[vdW-DF-cx] tetragonal BaTiO3 in P4mm, +0.5% uniaxial strain along [001]: me* = 0.59 m_0 [measured: BaTiO3 (P4mm): electron mass = 6.5 m_e (n-type)]
[GLLB-SC] Ga₈PAs₆Sb in Pmm2, orthorhombic: me* = 0.05 m_0
[GGA-PBEsol] Cs4BiNbCl12 in R-3m (remark: doubtful): me* = 4.91 m_0
[LDA] Bi₂Te₂Se, atomically thin sheet: me* = 0.08 m_0
[SCAN] GeHf₅N₈ in Pm, monoclinic (remark: doubtful): me* = 0.44 m_0
[GGA-PBEsol] Ag2BiO3 in Pc, +2.25% shear strain between [100] and [010] (remark: doubtful: it relaxed to a cell whose proportions differ from the given one's by over 8%): me* = 1.63 m_0
[GGA-PBE] BaSrCl4 in P4/mmm (remark: doubtful): me* = 0.74 m_0
[revPBE+D3(BJ)] Sb₂S₃ in C2/m, monoclinic (remark: doubtful: the k-points may have missed a band edge, or a crossing of bands): me* = 0.18 m_0
[GGA-PBEsol] ThO2 in Fm-3m, -1% biaxial strain in the (001) plane (remark: doubtful): me* = 1.39 m_0
[r²SCAN] GeTiO₃ in Amm2, orthorhombic (remark: doubtful): me* = 1.21 m_0
[r²SCAN] SnSi₇C₈ in R3m, rhombohedral: me* = 0.44 m_0
[GGA-PBEsol] GeSiO4 in C2221, +1.2% shear strain between [010] and [100]: me* = 0.54 m_0
[r²SCAN] Ge2SiN4 in Cc, -2% uniaxial strain along [010]: me* = 0.31 m_0
[mBJ] tetragonal perovskite TiPbO₃, -1% biaxial strain in the (110) plane (remark: doubtful): me* = 1.07 m_0
[GGA-PBE] Ge₃Si₃N₈ in Pm, monoclinic: me* = 0.37 m_0
[GGA-PBE] scandium indium oxide ScInO₃ in R3c, rhombohedral: me* = 0.40 m_0
[r²SCAN] cubic perovskite CdCsF₃ in Pm3̄m, cubic, -1% biaxial strain in the (001) plane: me* = 0.42 m_0
[r²SCAN] Pb₇Se₆Te in C2/m, monoclinic (remark: doubtful): me* = 0.15 m_0
[GGA-PBEsol] ZrGeSiO₆ in P2, monoclinic: me* = 0.74 m_0
[GGA-PBE] potassium bismuth zirconium oxide KBiZr₂O₆ in Pmm2, orthorhombic (remark: doubtful): me* = 1.34 m_0
[r²SCAN] LaCuOSe in P4/nmm, on the lattice of LaCuOS: me* = 0.53 m_0
[GGA-PBE] sodium oxide Na₂O in Pnma, orthorhombic, +2% uniaxial strain along [100]: me* = 0.29 m_0
[revTPSS] SnGeO₄ in Pnc2, orthorhombic, +3% biaxial strain in the (001) plane, other dimensions held: me* = 0.14 m_0
[GGA-PBE] Mg3Zn3SSe5 in P3m1, on the lattice of Cd3Zn3SSe5: me* = 0.16 m_0